Compound & Space group & Case & Theory & Result \\
\hline
rhombohedral SiGe & R-3m & uniaxially strained by +3% along [11-20] & PET-MAD-S 1.6 (machine-learned potential) & lowest zone-centre optic mode frequency (negative when imaginary) 90.08 cm^-1 \\
MgCu2-type Pt2Ba & - & - & r2SCAN meta-GGA & Poisson's ratio (Voigt–Reuss–Hill average) 0.339; polycrystalline P-wave velocity 3.509 km s⁻¹; transverse elastic wave velocity in the polycrystal 1.730 km s⁻¹; θD^el 207.8 K \\
monoclinic Pd5PtGe2Si & Pm & - & DFT (PBE) & lattice parameter along the a axis 6.641 Å; length of lattice vector b 3.538 Å; length of lattice vector c 6.684 Å; density ρ 10.91 g cm⁻³; mean NN distance 2.500 Å; β (conventional cell) 119.2 deg \\
L12 Fe3Pt & Pm-3m & -1% uniaxial strain along [001] & PET-OMat-S (machine-learned potential) & E_strained − E_unstrained 0.139 meV/atom; uniaxial stress (+ tensile, − compressive) -0.348 GPa \\
tetragonal Sc2LaS4I & P4/mmm & -3% strain along [100], no Poisson relaxation & DFT (PBEsol) & mean NN distance 2.553 Å; minimum distance from Sc to its nearest neighbors 2.444 Å; longest Sc–neighbour distance in the first coordination sphere 2.769 Å \\
Zr3VS8 & P2/m & - & LDA (VWN) & density of states N(E) averaged over approximately EF ± 0.4 eV 0.334 states/eV per atom; spin polarisation in the vicinity of the Fermi level 61.45 %; highest spin magnetic moment among all atomic sites 0.948 μB \\
tetragonal Hf2YKO6 & P4/mmm & lattice fixed to that of KLaHf2O6 & r2SCAN meta-GGA & mean NN distance 2.202 Å; average nearest-neighbor distance at the 12-coordinate Y site 2.745 Å \\
trigonal La2ScYO6 & P-3m1 & - & DFT (PBEsol) & cell volume per atom 15.8 A^3/atom \\